Relaxed structures from a DFT study of Co on Ga's site at the threading edge (a-type) dislocation in GaN (P63mc)

They can include metastable forms and reference structures, such as a clean host or a free molecule. Learned potentials proposed many of the starting structures, and made any amorphous part.

The defect in the perfect supercell (CoGa335N336, net moment 4 μB), relaxed in r2SCAN:
672
Lattice="17.5099 -19.2996 0 20.6935 19.2996 0 0 0 10.3674" pbc="T T T"
Ga 36.612 -0.924 0
Ga 35.015 1.841 0
N 17.499 -17.467 1.944
N 15.916 -14.705 1.945
N 19.101 -14.706 1.948
N 22.286 -14.705 1.948
N 11.143 -11.948 1.949
N 14.326 -11.948 1.948
N 17.51 -11.948 1.947
N 20.694 -11.948 1.948
N 23.878 -11.947 1.948
N 9.551 -9.19 1.948
N 12.735 -9.191 1.948
N 15.918 -9.191 1.948
N 19.102 -9.191 1.948
N 22.285 -9.19 1.948
N 25.469 -9.19 1.949
N 7.959 -6.433 1.948
N 11.143 -6.433 1.948
N 14.326 -6.434 1.948
N 17.51 -6.434 1.948
N 20.694 -6.433 1.948
N 23.877 -6.433 1.949
N 27.061 -6.433 1.949
N 30.244 -6.433 1.949
N 6.367 -3.676 1.948
N 9.551 -3.676 1.948
N 12.735 -3.676 1.948
N 15.918 -3.676 1.948
N 19.102 -3.676 1.948
N 22.285 -3.676 1.949
N 25.469 -3.676 1.949
N 28.652 -3.676 1.949
N 31.836 -3.677 1.95
N 1.591 -0.92 1.945
N 4.775 -0.918 1.947
N 7.959 -0.919 1.948
N 11.143 -0.919 1.948
N 14.326 -0.919 1.948
N 17.51 -0.919 1.949
N 20.693 -0.919 1.949
N 23.877 -0.919 1.949
N 27.06 -0.919 1.949
N 30.244 -0.919 1.95
N 3.182 1.838 1.948
N 6.367 1.838 1.948
N 9.551 1.838 1.948
N 12.735 1.838 1.948
N 15.918 1.838 1.949
N 19.102 1.838 1.949
N 22.285 1.838 1.949
N 25.468 1.838 1.949
N 28.651 1.838 1.949
N 7.96 4.595 1.948
N 11.143 4.595 1.948
N 14.327 4.595 1.949
N 17.51 4.595 1.949
N 20.694 4.595 1.949
N 23.877 4.595 1.949
N 27.06 4.595 1.949
N 30.244 4.595 1.949
N 33.427 4.595 1.949
N 9.552 7.352 1.948
N 12.735 7.352 1.949
N 15.918 7.352 1.949
N 19.102 7.352 1.949
N 22.285 7.352 1.949
N 25.469 7.353 1.949
N 28.652 7.353 1.949
N 11.143 10.109 1.949
N 14.326 10.109 1.949
N 17.51 10.109 1.949
N 20.694 10.11 1.949
N 23.877 10.11 1.949
N 27.061 10.11 1.949
N 15.918 12.866 1.949
N 19.102 12.866 1.949
N 22.285 12.867 1.949
N 25.469 12.867 1.948
N 20.693 15.623 1.949
N 23.877 15.624 1.948
N 33.426 -0.92 1.951
N 36.608 -0.924 1.951
N 31.834 1.838 1.95
N 35.014 1.838 1.951
N 17.509 15.622 1.95
Ga 14.326 -15.624 2.587
Ga 17.506 -15.628 2.577
Ga 20.693 -15.624 2.586
Ga 12.735 -12.867 2.587
Ga 15.919 -12.867 2.585
Ga 19.102 -12.868 2.586
Ga 22.286 -12.866 2.587
Ga 11.143 -10.109 2.587
Ga 14.327 -10.11 2.586
Ga 17.51 -10.11 2.586
Ga 20.694 -10.11 2.587
Ga 23.877 -10.109 2.587
Ga 27.061 -10.109 2.587
Ga 9.551 -7.352 2.587
Ga 12.735 -7.353 2.587
Ga 15.918 -7.353 2.587
Ga 19.102 -7.353 2.587
Ga 22.285 -7.352 2.587
Ga 25.469 -7.352 2.587
Ga 28.652 -7.352 2.587
Ga 4.775 -4.594 2.587
Ga 7.959 -4.595 2.587
Ga 11.143 -4.595 2.587
Ga 14.326 -4.596 2.587
Ga 17.51 -4.596 2.587
Ga 20.693 -4.595 2.587
Ga 23.877 -4.595 2.587
Ga 27.06 -4.595 2.588
Ga 30.244 -4.596 2.588
Ga 3.184 -1.837 2.585
Ga 6.367 -1.837 2.586
Ga 9.551 -1.838 2.587
Ga 12.734 -1.838 2.587
Ga 15.918 -1.838 2.587
Ga 19.102 -1.838 2.587
Ga 22.285 -1.838 2.587
Ga 25.468 -1.838 2.588
Ga 28.652 -1.838 2.588
Ga 31.835 -1.839 2.589
Ga 35.017 -1.84 2.59
Ga 1.586 0.918 2.578
Ga 4.775 0.92 2.586
Ga 7.959 0.919 2.587
Ga 11.143 0.919 2.587
Ga 14.326 0.919 2.587
Ga 17.51 0.919 2.587
Ga 20.693 0.919 2.587
Ga 23.877 0.919 2.587
Ga 27.06 0.919 2.588
Ga 30.243 0.919 2.588
Ga 33.424 0.918 2.59
Ga 36.605 0.915 2.586
Ga 6.368 3.676 2.587
Ga 9.551 3.676 2.587
Ga 12.735 3.676 2.587
Ga 15.918 3.676 2.587
Ga 19.102 3.676 2.587
Ga 22.285 3.676 2.587
Ga 25.469 3.676 2.587
Ga 28.652 3.676 2.588
Ga 31.836 3.676 2.588
Ga 7.96 6.433 2.587
Ga 11.143 6.433 2.587
Ga 14.327 6.433 2.587
Ga 17.51 6.433 2.587
Ga 20.694 6.433 2.587
Ga 23.877 6.433 2.587
Ga 27.061 6.434 2.587
Ga 30.244 6.433 2.587
Ga 12.735 9.19 2.587
Ga 15.918 9.19 2.587
Ga 19.102 9.19 2.587
Ga 22.285 9.191 2.587
Ga 25.469 9.191 2.587
Ga 28.653 9.191 2.587
Ga 14.326 11.947 2.588
Ga 17.51 11.947 2.588
Ga 20.694 11.948 2.587
Ga 23.877 11.948 2.587
Ga 27.061 11.948 2.587
Ga 15.917 14.703 2.589
Ga 19.102 14.704 2.588
Ga 22.285 14.705 2.587
Ga 20.692 17.461 2.587
N 14.326 -15.625 4.541
N 17.51 -15.624 4.535
N 20.695 -15.623 4.538
N 12.735 -12.867 4.54
N 15.918 -12.867 4.538
N 19.102 -12.866 4.539
N 22.286 -12.866 4.54
N 11.143 -10.11 4.54
N 14.326 -10.11 4.54
N 17.51 -10.11 4.54
N 20.694 -10.11 4.54
N 23.877 -10.109 4.54
N 27.061 -10.109 4.54
N 9.551 -7.352 4.54
N 12.735 -7.353 4.54
N 15.918 -7.353 4.54
N 19.102 -7.353 4.54
N 22.285 -7.352 4.54
N 25.469 -7.352 4.54
N 28.652 -7.352 4.541
N 4.775 -4.594 4.54
N 7.959 -4.595 4.54
N 11.143 -4.595 4.54
N 14.326 -4.596 4.54
N 17.51 -4.596 4.54
N 20.693 -4.595 4.54
N 23.877 -4.595 4.541
N 27.06 -4.595 4.541
N 30.244 -4.595 4.541
N 3.183 -1.837 4.538
N 6.367 -1.838 4.54
N 9.551 -1.838 4.54
N 12.735 -1.838 4.54
N 15.918 -1.838 4.54
N 19.102 -1.838 4.54
N 22.285 -1.838 4.541
N 25.469 -1.838 4.541
N 28.652 -1.838 4.541
N 31.835 -1.838 4.542
N 35.019 -1.839 4.543
N 1.591 0.919 4.535
N 4.776 0.919 4.539
N 7.959 0.919 4.54
N 11.143 0.919 4.54
N 14.326 0.919 4.54
N 17.51 0.919 4.54
N 20.694 0.919 4.541
N 23.877 0.919 4.541
N 27.06 0.919 4.541
N 30.244 0.919 4.542
N 33.427 0.919 4.543
N 36.608 0.917 4.54
N 6.368 3.676 4.54
N 9.551 3.676 4.54
N 12.735 3.676 4.54
N 15.918 3.676 4.54
N 19.102 3.676 4.541
N 22.285 3.676 4.541
N 25.469 3.676 4.541
N 28.652 3.676 4.541
N 31.836 3.676 4.541
N 7.96 6.433 4.54
N 11.143 6.433 4.54
N 14.327 6.433 4.541
N 17.51 6.433 4.541
N 20.694 6.433 4.541
N 23.877 6.433 4.541
N 27.061 6.433 4.541
N 30.244 6.433 4.541
N 12.735 9.19 4.541
N 15.918 9.19 4.541
N 19.102 9.19 4.541
N 22.285 9.191 4.541
N 25.469 9.191 4.541
N 28.652 9.191 4.54
N 14.326 11.947 4.541
N 17.51 11.947 4.541
N 20.694 11.948 4.541
N 23.877 11.948 4.54
N 27.061 11.948 4.54
N 15.918 14.704 4.542
N 19.101 14.704 4.541
N 22.285 14.705 4.54
N 20.692 17.462 4.541
Ga 17.508 -17.462 5.172
Ga 15.919 -14.705 5.176
Ga 19.102 -14.705 5.175
Ga 22.286 -14.704 5.178
Ga 11.143 -11.948 5.179
Ga 14.327 -11.948 5.178
Ga 17.51 -11.948 5.178
Ga 20.694 -11.948 5.178
Ga 23.878 -11.947 5.178
Ga 9.551 -9.19 5.179
Ga 12.735 -9.191 5.179
Ga 15.918 -9.191 5.178
Ga 19.102 -9.191 5.178
Ga 22.285 -9.19 5.179
Ga 25.469 -9.19 5.179
Ga 7.959 -6.433 5.179
Ga 11.143 -6.433 5.179
Ga 14.326 -6.434 5.179
Ga 17.51 -6.434 5.179
Ga 20.693 -6.434 5.179
Ga 23.877 -6.433 5.179
Ga 27.061 -6.433 5.179
Ga 30.244 -6.433 5.18
Ga 6.367 -3.676 5.178
Ga 9.551 -3.676 5.179
Ga 12.735 -3.676 5.179
Ga 15.918 -3.676 5.179
Ga 19.102 -3.676 5.179
Ga 22.285 -3.676 5.179
Ga 25.469 -3.676 5.179
Ga 28.652 -3.676 5.18
Ga 31.836 -3.676 5.18
Ga 1.591 -0.918 5.176
Ga 4.775 -0.918 5.178
Ga 7.959 -0.919 5.178
Ga 11.143 -0.919 5.179
Ga 14.326 -0.919 5.179
Ga 17.51 -0.919 5.179
Ga 20.693 -0.919 5.179
Ga 23.877 -0.919 5.179
Ga 27.06 -0.919 5.18
Ga 30.244 -0.919 5.18
Ga 33.427 -0.919 5.182
Ga 36.611 -0.919 5.181
Ga 3.183 1.838 5.175
Ga 6.367 1.838 5.178
Ga 9.551 1.838 5.179
Ga 12.735 1.838 5.179
Ga 15.918 1.838 5.179
Ga 19.102 1.838 5.179
Ga 22.285 1.838 5.179
Ga 25.468 1.838 5.179
Ga 28.652 1.838 5.18
Ga 31.835 1.838 5.181
Ga 35.019 1.838 5.181
Ga 7.96 4.595 5.178
Ga 11.143 4.595 5.179
Ga 14.327 4.595 5.179
Ga 17.51 4.595 5.179
Ga 20.694 4.595 5.179
Ga 23.877 4.595 5.179
Ga 27.06 4.595 5.179
Ga 30.244 4.595 5.179
Ga 33.428 4.595 5.179
Ga 9.551 7.352 5.179
Ga 12.735 7.352 5.179
Ga 15.918 7.352 5.179
Ga 19.102 7.352 5.179
Ga 22.285 7.352 5.179
Ga 25.469 7.353 5.179
Ga 28.653 7.353 5.179
Ga 11.143 10.109 5.179
Ga 14.326 10.109 5.179
Ga 17.51 10.109 5.179
Ga 20.694 10.109 5.179
Ga 23.877 10.11 5.179
Ga 27.061 10.11 5.179
Ga 15.918 12.866 5.18
Ga 19.102 12.866 5.18
Ga 22.285 12.867 5.179
Ga 25.469 12.867 5.179
Ga 17.509 15.623 5.181
Ga 20.693 15.624 5.179
Ga 23.877 15.625 5.178
N 17.508 -17.463 7.126
N 15.918 -14.706 7.129
N 19.103 -14.705 7.128
N 22.287 -14.704 7.131
N 11.143 -11.948 7.132
N 14.327 -11.949 7.132
N 17.511 -11.949 7.131
N 20.694 -11.948 7.131
N 23.878 -11.947 7.132
N 9.551 -9.19 7.132
N 12.735 -9.191 7.132
N 15.918 -9.191 7.132
N 19.102 -9.191 7.132
N 22.286 -9.19 7.132
N 25.469 -9.19 7.132
N 7.959 -6.433 7.132
N 11.143 -6.433 7.132
N 14.326 -6.434 7.132
N 17.51 -6.434 7.132
N 20.694 -6.433 7.132
N 23.877 -6.433 7.132
N 27.061 -6.433 7.133
N 30.244 -6.433 7.133
N 6.367 -3.675 7.132
N 9.551 -3.676 7.132
N 12.735 -3.676 7.132
N 15.918 -3.676 7.132
N 19.102 -3.676 7.132
N 22.285 -3.676 7.132
N 25.469 -3.676 7.133
N 28.652 -3.676 7.133
N 31.836 -3.676 7.134
N 1.591 -0.919 7.129
N 4.775 -0.918 7.131
N 7.959 -0.919 7.132
N 11.143 -0.919 7.132
N 14.326 -0.919 7.132
N 17.51 -0.919 7.132
N 20.693 -0.919 7.132
N 23.877 -0.919 7.133
N 27.06 -0.919 7.133
N 30.244 -0.919 7.134
N 33.428 -0.919 7.135
N 36.611 -0.917 7.136
N 3.184 1.839 7.128
N 6.368 1.839 7.131
N 9.551 1.838 7.132
N 12.735 1.838 7.132
N 15.918 1.838 7.132
N 19.102 1.838 7.132
N 22.285 1.838 7.133
N 25.469 1.838 7.133
N 28.652 1.838 7.133
N 31.836 1.838 7.134
N 35.021 1.837 7.136
N 7.96 4.595 7.132
N 11.143 4.595 7.132
N 14.327 4.595 7.132
N 17.51 4.595 7.132
N 20.694 4.595 7.133
N 23.877 4.595 7.133
N 27.061 4.595 7.133
N 30.244 4.595 7.133
N 33.428 4.595 7.132
N 9.552 7.352 7.132
N 12.735 7.352 7.132
N 15.918 7.352 7.133
N 19.102 7.352 7.133
N 22.285 7.353 7.133
N 25.469 7.353 7.133
N 28.653 7.353 7.133
N 11.143 10.109 7.133
N 14.327 10.109 7.133
N 17.51 10.109 7.133
N 20.694 10.11 7.133
N 23.877 10.11 7.132
N 27.061 10.11 7.132
N 15.918 12.866 7.133
N 19.102 12.867 7.133
N 22.285 12.867 7.132
N 25.469 12.867 7.132
N 17.51 15.624 7.134
N 20.693 15.624 7.133
N 23.877 15.625 7.132
Ga 14.327 -15.623 7.771
Ga 17.511 -15.625 7.766
Ga 20.695 -15.623 7.769
Ga 12.735 -12.867 7.77
Ga 15.919 -12.869 7.769
Ga 19.103 -12.868 7.77
Ga 22.286 -12.866 7.77
Ga 11.143 -10.11 7.771
Ga 14.327 -10.111 7.77
Ga 17.51 -10.111 7.77
Ga 20.694 -10.11 7.77
Ga 23.877 -10.109 7.771
Ga 27.061 -10.109 7.771
Ga 9.551 -7.352 7.771
Ga 12.735 -7.353 7.771
Ga 15.918 -7.353 7.77
Ga 19.102 -7.353 7.771
Ga 22.285 -7.352 7.771
Ga 25.469 -7.352 7.771
Ga 28.653 -7.352 7.771
Ga 4.775 -4.594 7.77
Ga 7.959 -4.595 7.77
Ga 11.143 -4.595 7.771
Ga 14.326 -4.596 7.771
Ga 17.51 -4.596 7.771
Ga 20.693 -4.595 7.771
Ga 23.877 -4.595 7.771
Ga 27.06 -4.595 7.771
Ga 30.244 -4.595 7.772
Ga 3.183 -1.836 7.769
Ga 6.367 -1.837 7.77
Ga 9.551 -1.838 7.77
Ga 12.735 -1.838 7.771
Ga 15.918 -1.838 7.771
Ga 19.102 -1.838 7.771
Ga 22.285 -1.838 7.771
Ga 25.469 -1.838 7.771
Ga 28.652 -1.838 7.772
Ga 31.836 -1.838 7.773
Ga 35.019 -1.838 7.774
Ga 1.591 0.921 7.765
Ga 4.775 0.92 7.77
Ga 7.959 0.919 7.77
Ga 11.143 0.919 7.771
Ga 14.326 0.919 7.771
Ga 17.51 0.919 7.771
Ga 20.693 0.919 7.771
Ga 23.877 0.919 7.771
Ga 27.06 0.919 7.771
Ga 30.244 0.919 7.772
Ga 33.428 0.919 7.774
Ga 36.615 0.921 7.777
Ga 6.368 3.677 7.77
Ga 9.552 3.676 7.77
Ga 12.735 3.676 7.771
Ga 15.918 3.676 7.771
Ga 19.102 3.676 7.771
Ga 22.285 3.676 7.771
Ga 25.469 3.676 7.771
Ga 28.652 3.676 7.771
Ga 31.836 3.676 7.772
Ga 7.96 6.433 7.77
Ga 11.143 6.433 7.771
Ga 14.327 6.433 7.771
Ga 17.51 6.433 7.771
Ga 20.694 6.433 7.771
Ga 23.877 6.434 7.771
Ga 27.061 6.434 7.771
Ga 30.244 6.433 7.771
Ga 12.735 9.19 7.771
Ga 15.918 9.19 7.771
Ga 19.102 9.19 7.771
Ga 22.285 9.191 7.771
Ga 25.469 9.191 7.771
Ga 28.653 9.191 7.771
Ga 14.326 11.947 7.771
Ga 17.51 11.947 7.771
Ga 20.694 11.948 7.771
Ga 23.877 11.948 7.771
Ga 27.061 11.948 7.771
Ga 15.918 14.704 7.772
Ga 19.102 14.705 7.772
Ga 22.285 14.705 7.771
Ga 20.694 17.462 7.771
N 14.327 -15.623 9.723
N 17.525 -15.623 9.713
N 20.699 -15.621 9.722
N 12.735 -12.867 9.724
N 15.92 -12.872 9.723
N 19.105 -12.866 9.723
N 22.287 -12.865 9.723
N 11.143 -10.11 9.724
N 14.327 -10.112 9.724
N 17.51 -10.111 9.723
N 20.694 -10.109 9.723
N 23.878 -10.109 9.724
N 27.061 -10.109 9.724
N 9.551 -7.352 9.724
N 12.735 -7.353 9.724
N 15.918 -7.353 9.724
N 19.102 -7.353 9.724
N 22.285 -7.352 9.724
N 25.469 -7.352 9.724
N 28.653 -7.352 9.725
N 4.774 -4.593 9.724
N 7.958 -4.595 9.724
N 11.143 -4.595 9.724
N 14.326 -4.596 9.724
N 17.51 -4.596 9.724
N 20.693 -4.595 9.724
N 23.877 -4.595 9.724
N 27.06 -4.595 9.725
N 30.244 -4.595 9.725
N 3.18 -1.833 9.723
N 6.366 -1.837 9.723
N 9.551 -1.838 9.724
N 12.735 -1.838 9.724
N 15.918 -1.838 9.724
N 19.102 -1.838 9.724
N 22.285 -1.838 9.724
N 25.469 -1.838 9.725
N 28.652 -1.838 9.725
N 31.835 -1.838 9.726
N 35.017 -1.841 9.727
N 1.6 0.932 9.713
N 4.778 0.921 9.723
N 7.96 0.919 9.723
N 11.143 0.919 9.724
N 14.327 0.919 9.724
N 17.51 0.919 9.724
N 20.693 0.919 9.724
N 23.877 0.919 9.725
N 27.06 0.919 9.725
N 30.243 0.919 9.725
N 33.424 0.919 9.726
N 36.6 0.913 9.739
N 6.37 3.677 9.723
N 9.552 3.676 9.724
N 12.735 3.676 9.724
N 15.918 3.676 9.724
N 19.102 3.676 9.724
N 22.285 3.676 9.724
N 25.469 3.676 9.725
N 28.652 3.676 9.725
N 31.836 3.676 9.725
N 7.96 6.434 9.724
N 11.143 6.433 9.724
N 14.327 6.433 9.724
N 17.51 6.433 9.724
N 20.694 6.433 9.724
N 23.877 6.434 9.724
N 27.061 6.434 9.724
N 30.244 6.433 9.724
N 12.735 9.19 9.724
N 15.918 9.19 9.725
N 19.102 9.19 9.725
N 22.285 9.191 9.724
N 25.469 9.191 9.724
N 28.652 9.191 9.724
N 14.326 11.947 9.725
N 17.51 11.947 9.725
N 20.694 11.948 9.725
N 23.877 11.948 9.724
N 27.06 11.948 9.724
N 15.917 14.703 9.725
N 19.102 14.705 9.725
N 22.285 14.705 9.724
N 20.694 17.463 9.723
Co 17.504 -17.467 10.352
Ga 15.924 -14.714 10.361
Ga 19.107 -14.706 10.363
Ga 22.289 -14.703 10.362
Ga 14.328 -11.951 10.362
Ga 17.512 -11.95 10.361
Ga 11.143 -11.947 10.363
Ga 20.695 -11.947 10.362
Ga 23.879 -11.947 10.362
Ga 9.551 -9.19 10.362
Ga 12.735 -9.192 10.362
Ga 15.919 -9.192 10.362
Ga 19.102 -9.191 10.362
Ga 22.286 -9.19 10.362
Ga 25.469 -9.19 10.363
Ga 7.959 -6.433 10.362
Ga 11.143 -6.434 10.362
Ga 14.327 -6.434 10.362
Ga 17.51 -6.434 10.362
Ga 20.693 -6.434 10.362
Ga 23.877 -6.433 10.363
Ga 27.061 -6.433 10.363
Ga 30.244 -6.433 10.363
Ga 6.367 -3.675 10.362
Ga 9.551 -3.676 10.362
Ga 12.735 -3.676 10.362
Ga 15.918 -3.677 10.362
Ga 19.102 -3.676 10.363
Ga 22.285 -3.676 10.363
Ga 25.469 -3.676 10.363
Ga 28.652 -3.676 10.363
Ga 31.836 -3.676 10.364
Ga 1.587 -0.911 10.361
Ga 4.775 -0.916 10.361
Ga 7.959 -0.919 10.362
Ga 11.143 -0.919 10.362
Ga 14.326 -0.919 10.362
Ga 17.51 -0.919 10.363
Ga 20.693 -0.919 10.363
Ga 23.877 -0.919 10.363
Ga 27.06 -0.919 10.363
Ga 30.244 -0.919 10.364
Ga 33.427 -0.919 10.365
Ga 3.186 1.843 10.364
Ga 6.369 1.839 10.362
Ga 9.552 1.838 10.362
Ga 12.735 1.838 10.362
Ga 15.918 1.838 10.363
Ga 19.102 1.838 10.363
Ga 22.285 1.838 10.363
Ga 25.468 1.838 10.363
Ga 28.651 1.838 10.363
Ga 31.834 1.839 10.364
Ga 7.961 4.596 10.362
Ga 11.143 4.595 10.362
Ga 14.327 4.595 10.363
Ga 17.51 4.595 10.363
Ga 20.694 4.595 10.363
Ga 23.877 4.595 10.363
Ga 27.061 4.596 10.363
Ga 30.244 4.596 10.363
Ga 33.429 4.596 10.363
Ga 9.552 7.352 10.363
Ga 12.735 7.352 10.363
Ga 15.918 7.352 10.363
Ga 19.102 7.352 10.363
Ga 22.285 7.353 10.363
Ga 25.469 7.353 10.363
Ga 28.653 7.353 10.363
Ga 11.143 10.109 10.363
Ga 14.326 10.109 10.363
Ga 17.51 10.109 10.363
Ga 20.694 10.11 10.363
Ga 23.877 10.11 10.363
Ga 27.061 10.11 10.363
Ga 15.918 12.866 10.364
Ga 19.102 12.866 10.363
Ga 22.285 12.867 10.363
Ga 25.468 12.868 10.362
Ga 17.509 15.621 10.365
Ga 20.694 15.624 10.363
Ga 23.876 15.626 10.362
